First-principles data

When Hg2MgZn3S4Se2 (Pm) is calculated with MACE-MPA-0+D3(BJ) (machine-learned potential), the bulk modulus is 59 GPa.
We ran SevenNet-0 (machine-learned potential) on copper silver germanide (Cu$_{6}$Ag$_{2}$Ge) (Imm2) and found that its bulk modulus is 113 GPa.
When intermetallic MgCeSn (I4/mmm) is calculated with PBEsol, the bulk modulus is 56 GPa.
When MgFe$_{2}$SiP (I4mm) is calculated with SevenNet-l3i5 (machine-learned potential), the bulk modulus is 158 GPa.
We ran SevenNet-l3i5 (machine-learned potential) on In2PbBr2I2 (C2/m) and found that its bulk modulus is 10 GPa.
We ran PBEsol on Cs2KAlCl6 (Fm-3m) and found that its bulk modulus is 21 GPa.
We ran PBEsol on strontium zinc gallium germanide (SrZnGaGe$_{2}$) (I$\bar{4}$m2) and found that its bulk modulus is 58 GPa.
When ordered Hg$_{0.5}$Zn$_{0.5}$Se (Pmc2$_{1}$) is calculated with PBEsol, the bulk modulus is 56 GPa.
When Hg3MgZn3Se7 (P1) is calculated with PET-OMat-S (machine-learned potential), the bulk modulus is 47 GPa.
We ran PBEsol on lanthanum yttrium molybdenum nitride (LaYMo$_{2}$N$_{6}$) (Amm2) and found that its bulk modulus is 143 GPa.
We ran MACE-MPA-0 (machine-learned potential) on intermetallic MgAgInAl (Cm) and found that its bulk modulus is 51 GPa.
We ran PBEsol on intermetallic W$_{2}$Co$_{3}$Cu (R$\bar{3}$m) and found that its bulk modulus is 294 GPa.
When InSiTe2S (C2) is calculated with SevenNet-l3i5+D3(BJ) (machine-learned potential), the bulk modulus is 25 GPa.
When cadmium zinc tin antimonide (CdZnSn$_{2}$Sb$_{4}$) (I$\bar{4}$) is calculated with SevenNet-l3i5 (machine-learned potential), the bulk modulus is 38 GPa.
We ran PET-OMAD-S (machine-learned potential) on intermetallic LaTaNbIr$_{2}$ (I$\bar{4}$m2) and found that its bulk modulus is 157 GPa.
When Ga7As6N (I-4m2) is calculated with PBEsol, the bulk modulus is 77 GPa.